CaZnGe (P31m), neutral zinc-site vacancy, 27-atom supercell by HSE12s → density of electronic states g(E) within roughly 0.4 eV on either side of the Fermi level 0.247 states/eV per atom
CaAg4ZnGa2 (10-10) surface (R-3m), film thickness 5.1 Å by HSE06 hybrid DFT (remark: doubtful) → density of electronic states g(E) within roughly 0.2 eV on either side of the Fermi level 0.325 states/eV per atom
Mg6Ga2N (111) surface (Fm-3m), film thickness 5.0 Å by r2SCAN+D3(BJ)+SOC (remark: doubtful) → density of electronic states g(E) within roughly 0.2 eV on either side of the Fermi level 0.459 states/eV per atom
La3AuAl3 (C2/m), neutral La vacancy (next to 6 Al, 2 Au and 3 La), 42-atom cell, from the pure elements by DFT-LDA (remark: doubtful: it includes the strain energy of another functional's geometry) → ΔEf 2.26 eV
Cd2ZnSe3 (Imm2), copper replacing cadmium, substituted fraction x = 1/10 by r2SCAN+SOC (remark: doubtful: it includes the strain energy of another functional's geometry) → substitution energy 1.71 eV
LaYAl2 (Fm-3m), Zn substituting for Al, 1 in 16 by r2SCAN meta-GGA → length of lattice vector a 7.409 angstrom, mean dopant–neighbour distance over the 8 closest atoms 3.182 angstrom, atomic volume change ΔΩ/Ω0 -0.113 %
In2Al2As3Sb (P3m1), sulfur replacing antimony, substituted fraction x = 1/4 by r2SCAN+D3(BJ)-ATM+SOC (remark: doubtful: it includes the strain energy of another functional's geometry) → substitution energy -0.45 eV
Sc3RhAl3Si2 (P-62m), zinc replacing aluminum, substituted fraction x = 1/9 by r2SCAN meta-GGA → substitution energy 0.28 eV
HfTa4Si3 (I4/mcm), (101) surface, 4.5 Å film by r2SCAN+SOC → density of electronic states g(E) within roughly 0.2 eV on either side of the Fermi level 0.579 states/eV per atom
TaNbAgS4, neutral Ag-on-Nb antisite in a sheet, 28-atom cell by HSE06 hybrid DFT → density of electronic states g(E) within roughly 0.4 eV on either side of the Fermi level 0.315 states/eV per atom
MgTiNi (P4/nmm), (100) surface, 4.5 Å film by DFT (PBEsol) → surface formation energy 1.85 J/m2
Mg2AgO6I (R3), neutral silver-site vacancy, 40-atom supercell, elemental reference states by DFT (PBEsol) → ΔEf 0.55 eV